Relaxed structures from a DFT study of interstitial O near the interface of monoclinic HfO2(001) on amorphous SiO2

They can include metastable forms and reference structures, such as a clean host or a free molecule. Learned potentials proposed many of the starting structures, and made any amorphous part.

A periodic cell (Hf50O179Si39), relaxed in r2SCAN:
268
Lattice="11.4649 0 0 0.1224 11.5557 0 0 0 26.6217" pbc="T T T"
O 10.517 1.851 0.101
O 0.569 4.091 0.051
O 2.905 8.656 0.093
O 7.962 8.854 0.123
O 3.473 11.332 0.089
O 1.21 6.735 0.218
O 6.15 4.173 0.299
O 2.8 2.307 0.506
O 0.605 9.313 0.517
O 7.47 0.269 0.615
O 9.671 5.288 0.554
Hf 5.698 11.414 0.678
O 5.489 7.02 0.753
Hf 3.577 6.788 0.94
Hf 10.014 9.023 0.984
Hf 0.8 2.242 1.223
Hf 7.761 4.505 1.236
Hf 9.141 0.801 1.401
Hf 4.732 3.199 1.383
Hf 0.153 5.588 1.591
Hf 2.425 10.108 1.553
O 3.62 4.912 1.75
Hf 6.842 8.004 1.687
O 1.208 0.323 1.776
O 8.319 2.702 1.803
O 5.867 9.742 1.888
O 10.651 7.362 2.009
O 5.482 1.454 2.357
O 10.145 10.7 2.404
O 0.926 3.779 2.546
O 7.765 6.175 2.466
O 3.304 8.359 2.567
O 10.828 1.756 2.741
O 8.633 8.679 2.729
O 6.307 4.033 2.822
O 1.683 6.278 2.839
O 3.867 10.975 2.784
O 3.555 2.864 3.23
O 10.348 5.127 3.246
O 8.153 0.57 3.281
O 1.262 9.746 3.275
O 5.904 7.592 3.5
Hf 0.225 0.012 3.658
Hf 7.155 2.306 3.685
Hf 2.632 4.629 3.705
Hf 9.51 6.978 3.718
Hf 4.847 9.361 3.751
Hf 3.985 1.065 4.029
Hf 1.785 7.942 4.132
Hf 8.681 10.315 4.1
Hf 10.871 3.362 4.16
Hf 6.332 5.698 4.177
O 1.947 0.801 4.409
O 8.865 3.046 4.509
O 4.334 5.404 4.476
O 6.667 10.043 4.456
O 11.24 7.567 4.572
O 5.877 1.327 5.033
O 1.32 3.647 5.104
O 8.235 5.938 5.124
O 10.56 10.562 5.05
O 3.659 8.259 5.16
O 11.161 1.479 5.344
O 6.611 3.793 5.388
O 2.075 6.088 5.426
O 8.96 8.397 5.379
O 4.384 10.735 5.351
O 3.605 2.053 5.906
O 1.373 8.98 5.926
O 8.29 11.312 5.929
O 10.507 4.388 5.97
O 5.968 6.597 6.059
Hf 1.602 1.746 6.291
Hf 10.86 8.628 6.349
Hf 6.29 10.969 6.299
Hf 8.488 4.064 6.355
Hf 3.938 6.364 6.383
Hf 9.914 0.427 6.716
Hf 5.327 2.759 6.718
Hf 3.115 9.662 6.746
Hf 0.782 5.072 6.793
Hf 7.712 7.354 6.795
O 2.141 11.453 7.042
O 8.982 2.247 7.141
O 4.368 4.538 7.138
O 6.722 9.13 7.099
O 11.325 6.866 7.245
O 10.887 10.285 7.649
O 6.218 1.056 7.659
O 1.657 3.36 7.714
O 8.585 5.657 7.784
O 4.01 7.964 7.765
O 4.787 10.528 7.934
O 0.105 1.299 7.961
O 7.022 3.633 8
O 9.358 8.202 8.038
O 2.452 5.924 8.051
O 8.832 0.091 8.526
O 4.282 2.438 8.54
O 2.013 9.307 8.514
O 11.159 4.715 8.636
O 6.675 7.043 8.688
Hf 7.919 1.882 8.913
Hf 5.671 8.814 8.944
Hf 1.091 11.12 8.884
Hf 3.322 4.213 8.981
Hf 10.237 6.525 9.079
Hf 4.708 0.606 9.283
Hf 0.161 2.901 9.383
Hf 7.105 5.214 9.444
Hf 9.386 9.84 9.364
Hf 2.496 7.561 9.457
O 2.708 0.263 9.666
O 7.394 9.547 9.727
O 9.639 2.444 9.89
O 5.095 4.898 9.853
O 0.534 7.103 9.935
O 11.264 10.138 10.211
O 6.593 0.846 10.256
O 2.022 3.183 10.306
O 8.97 5.4 10.436
O 4.43 7.742 10.383
O 7.336 3.303 10.544
O 5.137 10.239 10.515
O 0.463 1 10.563
O 2.829 5.605 10.651
O 9.697 7.933 10.726
O 4.315 1.627 11.067
O 2.111 8.841 11.118
O 8.966 10.967 11.143
O 11.253 3.873 11.281
Hf 2.317 1.215 11.531
O 6.711 6.117 11.502
Hf 9.215 3.632 11.618
Hf 4.707 5.918 11.63
Hf 7.061 10.464 11.608
Hf 0.116 8.256 11.723
Hf 6.128 2.2 11.797
Hf 10.749 11.546 11.844
Hf 3.857 9.47 11.899
Hf 1.544 4.6 12.052
O 3.014 11.143 12.348
Hf 8.409 7.019 12.356
O 7.538 8.761 12.364
O 5.002 3.86 12.487
O 1.464 6.884 12.595
O 10.992 9.837 12.714
O 9.625 1.66 12.825
O 2.526 2.893 12.847
O 7.199 0.672 12.893
O 4.029 7.698 12.979
O 7.592 3.081 13.059
O 9.372 4.912 13.142
O 5.454 10.508 13.093
O 0.663 0.639 13.186
O 10.465 7.072 13.185
O 3.293 5.383 13.283
Si 3.985 3.109 13.542
O 4.768 1.603 13.588
Si 2.738 6.882 13.588
Si 8.229 1.716 13.669
O 0.486 4.797 13.697
Si 10.594 5.598 13.981
Si 5.01 0.06 14.234
O 7.966 6.874 14.305
O 1.598 9.803 14.265
Si 0.791 11.248 14.489
O 3.884 11.056 15.049
O 3.857 3.482 15.063
O 2.378 7.411 15.071
O 10.758 10.926 15.086
O 8.159 1.703 15.294
O 6.089 0.281 15.404
Si 1.645 8.781 15.538
O 10.435 5.475 15.598
O 8.977 8.937 15.605
O 1.47 0.384 15.743
Si 8.076 7.572 15.733
O 0.105 8.558 15.94
Si 10.356 9.649 16.022
Si 6.84 1.419 16.256
O 6.603 7.917 16.288
Si 2.889 11.133 16.305
O 5.961 2.789 16.469
Si 4.548 3.615 16.504
O 4.606 5.222 16.729
O 2.457 9.602 16.69
O 8.668 6.647 16.957
Si 10.039 5.821 17.134
O 3.452 0.342 17.539
O 3.483 2.997 17.538
O 10.248 10.191 17.524
O 4.452 7.726 17.637
O 7.152 0.776 17.708
O 2.253 6.26 17.696
Si 5.976 8.301 17.713
Si 3.859 6.226 17.762
O 11.16 6.777 17.807
O 6.255 9.88 17.865
O 9.937 4.59 18.234
Si 3.089 1.687 18.38
O 1.515 1.633 18.699
Si 0.997 6.463 18.698
Si 6.995 11.055 18.701
O 6.588 7.616 19.058
Si 10.046 10.532 19.074
O 5.496 5.131 19.235
O 4.093 5.591 19.278
O 8.442 10.65 19.334
O 10.729 0.331 19.415
O 0.68 5.129 19.56
O 4.002 1.73 19.695
Si 10.735 4.329 19.665
O 1.304 7.699 19.669
Si 0.383 1.411 19.836
O 5.936 11.35 19.884
O 11.033 2.784 19.962
Si 6.308 6.351 20.004
O 10.722 9.371 19.987
O 7.685 5.629 20.345
Si 0.715 8.911 20.534
O 1.821 10.108 20.475
Si 4.835 0.783 20.696
O 9.95 4.81 21.01
O 1.163 0.972 21.21
O 5.494 6.744 21.355
O 5.881 1.696 21.514
O 3.681 0.003 21.567
Si 8.478 5.029 21.614
Si 2.203 11.229 21.6
O 5.229 4.16 21.974
O 7.776 3.626 22.117
O 0.557 8.467 22.086
Si 6.285 2.998 22.36
Si 5.061 5.682 22.501
O 8.432 6.166 22.79
O 1.735 10.603 23.045
O 3.585 5.853 23.078
Si 0.765 9.328 23.435
O 6.052 5.838 23.775
O 6.101 2.487 23.899
Si 7.439 6.589 24.02
O 10.798 9.813 23.984
O 10.146 0.71 24.334
O 7.157 8.154 24.274
O 11.29 2.987 24.409
O 1.727 4.732 24.351
Si 3.251 5.202 24.535
O 8.298 10.417 24.505
O 3.556 1.441 24.579
O 1.358 8.39 24.608
O 10.707 5.486 24.771
Si 9.825 10.776 24.816
Si 4.836 2.445 24.889
O 4.161 3.903 24.899
Si 0.363 4.369 25.064
Si 11.121 1.617 25.203
Si 7.297 9.414 25.304
O 8.133 6.006 25.377
O 1.151 1.061 25.667
O 3.494 6.242 25.692
O 5.959 10.195 25.717
Si 9.695 6.201 25.804
Si 2.786 1.1 25.97
O 10.148 7.713 26.018
Si 1.405 8.218 26.206
O 5.235 1.842 26.362
O 9.991 10.779 26.434

A periodic cell (Hf50O179Si39), relaxed in r2SCAN:
268
Lattice="11.4649 0 0 0.1224 11.5557 0 0 0 26.6217" pbc="T T T"
O 0.568 4.079 0.04
O 10.503 1.843 0.093
O 2.886 8.633 0.09
O 7.96 8.868 0.142
O 3.456 11.313 0.084
O 1.155 6.738 0.194
O 6.137 4.16 0.288
O 2.789 2.288 0.505
O 0.599 9.32 0.502
O 7.456 0.261 0.616
O 9.704 5.281 0.578
Hf 5.682 11.409 0.694
O 5.461 7.019 0.767
Hf 3.55 6.782 0.982
Hf 10.011 9.027 0.988
Hf 0.79 2.236 1.214
Hf 7.753 4.506 1.213
Hf 9.128 0.799 1.393
Hf 4.727 3.191 1.38
Hf 2.412 10.099 1.544
Hf 0.156 5.585 1.59
Hf 6.834 7.992 1.684
O 1.197 0.315 1.768
O 8.311 2.703 1.788
O 3.621 4.893 1.763
O 5.867 9.733 1.895
O 10.652 7.366 2.012
O 5.482 1.45 2.358
O 10.136 10.7 2.395
O 0.927 3.775 2.538
O 7.762 6.168 2.453
O 3.3 8.368 2.569
O 10.82 1.754 2.731
O 8.627 8.673 2.733
O 6.305 4.031 2.809
O 1.712 6.284 2.814
O 3.868 10.973 2.769
O 3.552 2.852 3.232
O 8.148 0.568 3.278
O 10.36 5.13 3.253
O 1.251 9.739 3.268
O 5.899 7.583 3.5
Hf 0.217 0.007 3.648
Hf 7.147 2.303 3.677
Hf 2.63 4.617 3.701
Hf 9.507 6.974 3.713
Hf 4.843 9.355 3.747
Hf 3.98 1.054 4.026
Hf 1.78 7.939 4.131
Hf 8.673 10.31 4.093
Hf 10.866 3.356 4.151
Hf 6.327 5.689 4.169
O 1.941 0.789 4.4
O 8.859 3.045 4.496
O 4.33 5.391 4.476
O 6.661 10.033 4.455
O 11.238 7.556 4.569
O 5.872 1.318 5.028
O 10.552 10.553 5.04
O 1.314 3.635 5.096
O 8.227 5.928 5.113
O 3.654 8.248 5.159
O 11.152 1.468 5.33
O 4.376 10.725 5.345
O 6.603 3.783 5.378
O 2.068 6.077 5.417
O 8.956 8.385 5.379
O 3.597 2.041 5.902
O 1.366 8.972 5.921
O 8.281 11.3 5.923
O 10.5 4.374 5.965
O 5.962 6.586 6.055
Hf 1.593 1.733 6.28
Hf 8.482 4.053 6.344
Hf 10.855 8.612 6.345
Hf 6.284 10.955 6.294
Hf 3.932 6.352 6.379
Hf 9.907 0.415 6.702
Hf 5.32 2.747 6.708
Hf 3.11 9.648 6.743
Hf 0.775 5.06 6.784
Hf 7.704 7.342 6.788
O 2.133 11.437 7.031
O 8.968 2.232 7.126
O 4.366 4.528 7.138
O 6.717 9.118 7.1
O 11.319 6.853 7.24
O 10.878 10.272 7.638
O 6.209 1.043 7.651
O 1.648 3.347 7.699
O 8.574 5.647 7.768
O 4.004 7.948 7.768
O 0.096 1.284 7.939
O 4.781 10.51 7.928
O 7.013 3.622 7.99
O 2.444 5.909 8.047
O 9.35 8.185 8.038
O 8.822 0.073 8.515
O 4.274 2.423 8.529
O 2.002 9.286 8.507
O 11.148 4.701 8.62
O 6.662 7.024 8.687
Hf 7.906 1.865 8.898
Hf 5.66 8.796 8.943
Hf 1.075 11.1 8.865
Hf 3.317 4.198 8.975
Hf 10.224 6.505 9.075
Hf 4.699 0.59 9.272
Hf 0.149 2.886 9.36
Hf 7.091 5.196 9.435
Hf 9.372 9.824 9.353
Hf 2.487 7.544 9.458
O 2.7 0.236 9.646
O 7.387 9.52 9.727
O 9.627 2.425 9.869
O 5.087 4.877 9.87
O 0.524 7.083 9.93
O 6.584 0.823 10.245
O 11.252 10.109 10.198
O 2.006 3.166 10.279
O 8.953 5.364 10.399
O 4.423 7.72 10.397
O 0.445 0.973 10.526
O 7.322 3.28 10.527
O 5.128 10.218 10.511
O 2.823 5.588 10.649
O 9.681 7.897 10.739
O 4.304 1.617 11.047
O 2.102 8.822 11.114
O 8.957 10.945 11.131
O 11.239 3.858 11.255
Hf 2.299 1.18 11.499
O 6.704 6.099 11.539
Hf 9.201 3.617 11.588
Hf 4.698 5.898 11.649
Hf 7.05 10.443 11.6
Hf 0.104 8.235 11.718
Hf 6.12 2.177 11.783
Hf 10.739 11.523 11.823
Hf 3.85 9.44 11.899
Hf 1.534 4.579 12.028
O 3.028 11.126 12.338
Hf 8.401 7.017 12.398
O 7.524 8.749 12.377
O 4.984 3.826 12.507
O 1.451 6.866 12.59
O 10.989 9.824 12.707
O 9.628 1.641 12.8
O 2.503 2.86 12.788
O 7.199 0.652 12.873
O 7.593 3.06 13.035
O 3.999 7.685 13.011
O 0.692 0.646 13.121
O 9.335 4.927 13.098
O 5.454 10.462 13.091
O 10.471 7.059 13.19
O 3.268 5.367 13.299
Si 3.95 3.029 13.505
O 4.763 1.544 13.555
Si 8.234 1.695 13.642
Si 2.705 6.865 13.609
O 0.462 4.761 13.662
Si 10.575 5.566 13.948
Si 5.014 0.015 14.228
O 1.588 9.821 14.258
O 8.055 6.941 14.386
Si 0.821 11.29 14.447
O 3.707 3.306 15.032
O 10.773 11.042 15.032
O 2.292 7.409 15.086
O 3.908 11.011 15.074
O 8.168 1.688 15.267
O 6.112 0.246 15.379
O 10.386 5.37 15.548
Si 1.588 8.806 15.538
O 8.929 9.148 15.555
O 1.507 0.426 15.691
Si 8.224 7.686 15.789
O 11.498 8.656 15.936
Si 10.332 9.8 15.991
Si 6.838 1.412 16.211
Si 2.882 11.141 16.3
O 5.931 2.77 16.355
Si 4.508 3.574 16.39
O 4.597 5.202 16.406
O 6.784 7.854 16.486
O 2.411 9.62 16.692
O 9.057 6.938 16.99
Si 10.259 5.868 17.079
O 3.401 0.379 17.54
O 3.506 3.042 17.53
O 0.167 6.581 17.548
O 10.239 10.368 17.486
O 4.562 7.693 17.623
O 7.14 0.828 17.689
Si 4.157 6.127 17.671
Si 6.05 8.342 17.819
O 6.254 9.938 17.872
O 2.616 6.007 18.063
O 10.01 4.723 18.242
Si 3.05 1.742 18.36
O 1.472 1.739 18.684
O 5.106 5.27 18.72
Si 6.992 11.122 18.703
Si 1.218 6.397 18.753
Si 10.048 10.621 19.055
O 6.564 7.804 19.279
O 8.442 10.713 19.33
O 10.708 0.419 19.451
O 1.347 7.762 19.59
O 3.941 1.765 19.688
Si 10.715 4.431 19.707
O 0.666 5.224 19.721
Si 0.364 1.506 19.851
O 10.743 9.418 19.901
O 5.94 11.44 19.886
O 11.012 2.881 20.012
O 4.715 5.961 19.958
Si 6.164 6.658 20.331
O 7.387 5.627 20.441
O 1.812 10.17 20.439
Si 0.73 8.951 20.471
Si 4.795 0.842 20.688
O 9.8 4.928 20.953
O 1.168 1.038 21.201
O 5.784 1.805 21.51
O 3.666 0.033 21.561
Si 8.345 5.051 21.618
Si 2.184 11.274 21.583
O 5.666 7.043 21.835
O 0.558 8.498 22.024
O 7.775 3.594 22.118
O 5.295 4.314 22.07
Si 6.259 3.055 22.39
Si 5.098 5.788 22.725
O 8.322 6.128 22.852
O 1.702 10.629 23.015
O 3.574 5.903 23.165
Si 0.748 9.338 23.396
O 6.079 2.497 23.912
O 10.771 9.798 23.945
O 6.008 5.794 24.064
Si 7.402 6.57 24.132
O 10.139 0.694 24.32
O 1.687 4.717 24.322
O 7.151 8.144 24.328
O 11.255 2.977 24.404
O 8.28 10.416 24.505
O 3.547 1.41 24.578
Si 3.201 5.178 24.576
O 1.346 8.411 24.581
O 10.683 5.481 24.773
Si 9.814 10.762 24.8
Si 4.813 2.428 24.896
O 4.104 3.87 24.914
Si 0.334 4.356 25.057
Si 11.104 1.605 25.196
Si 7.288 9.423 25.326
O 8.136 6.005 25.474
O 1.137 1.056 25.658
O 5.945 10.195 25.731
O 3.431 6.184 25.761
Si 9.713 6.205 25.835
Si 2.77 1.082 25.968
O 10.144 7.725 26.015
Si 1.386 8.218 26.183
O 5.22 1.826 26.366
O 9.986 10.77 26.418

A periodic cell (Hf50O179Si39), relaxed in r2SCAN:
268
Lattice="11.4649 0 0 0.1224 11.5557 0 0 0 26.6217" pbc="T T T"
O 10.475 1.84 0.114
O 0.495 4.089 0.059
O 2.873 8.651 0.083
O 7.911 8.83 0.095
O 3.431 11.33 0.088
O 1.179 6.73 0.192
O 6.15 4.172 0.31
O 2.759 2.309 0.509
O 9.572 5.309 0.477
O 0.571 9.303 0.511
O 7.433 0.247 0.631
O 5.461 7.015 0.722
Hf 5.659 11.404 0.7
Hf 3.553 6.782 0.907
Hf 9.976 9.009 0.967
Hf 0.763 2.23 1.23
Hf 7.754 4.479 1.262
Hf 9.109 0.776 1.411
Hf 4.719 3.197 1.397
Hf 0.115 5.586 1.577
Hf 2.397 10.096 1.553
O 3.6 4.912 1.737
Hf 6.812 7.982 1.679
O 1.18 0.311 1.775
O 8.297 2.673 1.82
O 5.844 9.721 1.886
O 10.609 7.344 1.987
O 5.459 1.442 2.366
O 10.121 10.678 2.403
O 0.9 3.77 2.545
O 7.732 6.158 2.473
O 3.28 8.338 2.557
O 10.803 1.739 2.747
O 8.603 8.661 2.717
O 6.279 4.009 2.834
O 1.64 6.261 2.828
O 3.852 10.961 2.771
O 3.534 2.856 3.227
O 10.3 5.102 3.209
O 8.133 0.548 3.293
O 1.245 9.732 3.275
O 5.871 7.569 3.489
Hf 7.14 2.287 3.7
Hf 2.607 4.62 3.7
Hf 9.483 6.963 3.712
Hf 4.827 9.343 3.749
Hf 0.329 11.554 3.661
Hf 3.967 1.052 4.031
Hf 1.768 7.924 4.13
Hf 8.664 10.291 4.105
Hf 10.854 3.35 4.16
Hf 6.31 5.681 4.182
O 1.933 0.783 4.407
O 8.852 3.033 4.51
O 4.313 5.382 4.478
O 6.649 10.018 4.456
O 11.22 7.549 4.558
O 5.861 1.306 5.037
O 10.548 10.544 5.05
O 1.309 3.632 5.104
O 8.22 5.921 5.121
O 3.646 8.241 5.158
O 11.149 1.464 5.343
O 4.368 10.719 5.346
O 6.601 3.774 5.394
O 2.061 6.073 5.423
O 8.946 8.379 5.373
O 3.593 2.041 5.904
O 1.361 8.961 5.923
O 8.279 11.286 5.934
O 10.498 4.382 5.962
O 5.955 6.583 6.057
Hf 1.591 1.729 6.294
Hf 10.85 8.609 6.347
Hf 6.277 10.948 6.301
Hf 8.479 4.047 6.359
Hf 3.926 6.345 6.388
Hf 9.906 0.407 6.719
Hf 5.318 2.739 6.724
Hf 3.108 9.641 6.749
Hf 0.777 5.052 6.8
Hf 7.703 7.334 6.798
O 2.141 11.435 7.04
O 8.97 2.226 7.131
O 4.37 4.525 7.148
O 6.716 9.11 7.1
O 11.326 6.849 7.241
O 10.886 10.263 7.648
O 6.215 1.036 7.659
O 1.659 3.34 7.722
O 8.583 5.64 7.781
O 4.01 7.943 7.771
O 4.784 10.507 7.934
O 0.106 1.28 7.957
O 7.018 3.616 8.003
O 9.357 8.181 8.034
O 2.452 5.903 8.06
O 8.837 0.074 8.529
O 4.281 2.42 8.542
O 2.017 9.288 8.517
O 11.162 4.697 8.634
O 6.672 7.022 8.69
Hf 7.918 1.866 8.913
Hf 1.103 11.108 8.887
Hf 3.334 4.198 8.996
Hf 5.673 8.796 8.951
Hf 10.244 6.507 9.081
Hf 4.714 0.587 9.291
Hf 0.179 2.884 9.39
Hf 9.396 9.819 9.362
Hf 7.105 5.194 9.452
Hf 2.508 7.545 9.471
O 2.719 0.244 9.672
O 7.404 9.527 9.72
O 9.651 2.435 9.863
O 5.099 4.875 9.877
O 0.544 7.085 9.939
O 11.28 10.117 10.209
O 6.604 0.828 10.257
O 2.046 3.163 10.327
O 8.975 5.384 10.422
O 4.443 7.723 10.403
O 7.348 3.283 10.543
O 5.15 10.221 10.52
O 0.481 0.984 10.555
O 2.84 5.591 10.677
O 9.706 7.915 10.727
O 4.33 1.614 11.065
O 2.129 8.819 11.125
O 8.989 10.931 11.143
O 11.277 3.849 11.278
O 6.72 6.095 11.518
Hf 2.339 1.204 11.551
Hf 9.233 3.601 11.599
Hf 7.076 10.44 11.607
Hf 4.717 5.89 11.669
Hf 0.141 8.233 11.73
Hf 6.138 2.18 11.808
Hf 10.777 11.513 11.834
Hf 3.88 9.444 11.915
Hf 1.59 4.559 12.078
Hf 8.431 7.001 12.345
O 3.04 11.123 12.349
O 7.537 8.73 12.359
O 5.025 3.843 12.518
O 1.482 6.891 12.643
O 11.028 9.818 12.726
O 9.662 1.638 12.776
O 7.235 0.639 12.873
O 2.585 2.872 12.896
O 4.038 7.691 13.027
O 7.63 3.044 13.054
O 9.366 4.911 13.096
O 5.477 10.473 13.104
O 0.709 0.661 13.153
O 10.492 7.049 13.165
O 3.296 5.378 13.329
O 4.82 1.557 13.578
Si 8.278 1.674 13.639
Si 4.046 3.081 13.622
Si 2.746 6.88 13.647
O 0.487 4.762 13.681
Si 10.596 5.567 13.939
Si 5.065 0.031 14.25
O 8.083 6.891 14.33
O 1.617 9.852 14.289
Si 0.846 11.316 14.485
O 4.022 3.412 15.14
O 2.35 7.447 15.127
O 3.944 11.048 15.094
O 10.803 11.043 15.078
O 8.264 1.624 15.259
O 6.177 0.223 15.394
O 10.404 5.389 15.541
O 8.974 9.101 15.483
Si 1.63 8.842 15.566
O 1.536 0.46 15.721
Si 8.23 7.66 15.714
O 11.543 8.666 15.974
Si 10.342 9.777 15.994
Si 6.929 1.392 16.213
O 6.746 7.853 16.332
Si 2.925 11.189 16.324
O 6.086 2.76 16.35
O 4.42 5.404 16.368
Si 4.752 3.748 16.608
O 2.448 9.664 16.719
O 9.02 6.923 16.962
Si 10.243 5.871 17.068
O 3.551 3.104 17.532
O 10.137 10.284 17.501
O 3.456 0.421 17.56
Si 4.082 6.285 17.636
O 0.152 6.578 17.566
O 7.227 0.796 17.691
O 4.576 7.816 17.689
Si 6.141 8.316 17.734
O 6.456 9.868 17.891
O 5.823 4.278 18.025
O 9.999 4.714 18.221
O 2.634 6.112 18.239
Si 3.134 1.809 18.361
O 1.555 1.799 18.699
Si 7.062 11.121 18.72
O 5.131 5.42 18.765
Si 1.16 6.416 18.805
O 6.709 7.538 19.063
Si 10.061 10.633 19.062
O 10.814 0.397 19.341
O 8.485 10.796 19.439
O 4.017 1.801 19.709
Si 10.706 4.387 19.674
O 0.646 5.197 19.727
O 1.263 7.763 19.653
Si 0.421 1.504 19.812
Si 6.184 6.245 19.845
O 5.902 11.373 19.813
O 11.008 2.842 19.969
O 10.719 9.448 19.952
O 7.363 5.279 20.256
Si 0.696 8.975 20.52
O 1.811 10.158 20.463
Si 4.83 0.8 20.667
O 9.795 4.86 20.93
O 5.215 6.573 21.1
O 1.18 1.036 21.19
O 3.678 0.024 21.545
O 5.916 1.638 21.519
Si 8.324 4.984 21.537
Si 2.194 11.278 21.587
O 5.192 4.076 21.946
O 0.532 8.52 22.067
O 7.751 3.6 22.203
Si 6.266 2.94 22.383
Si 4.949 5.612 22.397
O 8.261 6.261 22.556
O 3.491 5.758 23.019
O 1.708 10.651 23.029
Si 0.742 9.371 23.424
O 5.96 5.936 23.613
O 6.066 2.438 23.915
Si 7.366 6.657 23.874
O 10.769 9.836 23.972
O 7.081 8.205 24.209
O 10.094 0.716 24.34
O 11.213 2.992 24.419
O 1.711 4.653 24.385
Si 3.22 5.171 24.523
O 8.259 10.424 24.503
O 3.514 1.449 24.591
O 1.335 8.425 24.592
O 10.709 5.514 24.738
Si 9.784 10.779 24.814
Si 4.804 2.431 24.907
O 4.176 3.91 24.898
Si 0.316 4.363 25.068
Si 11.069 1.62 25.212
O 8.125 6.032 25.164
Si 7.245 9.423 25.29
O 3.465 6.252 25.642
O 1.106 1.071 25.666
Si 9.64 6.219 25.724
O 5.915 10.207 25.717
Si 2.74 1.101 25.978
O 10.105 7.723 25.984
Si 1.374 8.22 26.189
O 5.202 1.84 26.382
O 9.953 10.77 26.432
